First-principles data

When Mn$_4$As$_3$ (C2/m) is calculated with r2SCAN meta-GGA, the volume is 17.1 Å³/atom. When PtGe$_3$ (Pm$\bar{3}$m) is calculated with r2SCAN meta-GGA, the net moment is 0.00 μB/atom. When AgAu$_2$NpSe$_6$ (C2/m) is calculated with r²SCAN+rVV10, the volume is 25.3 Å³/atom. We ran r2SCAN meta-GGA on MoO (P4$_1$) and found that its volume is 11.7 Å³/atom.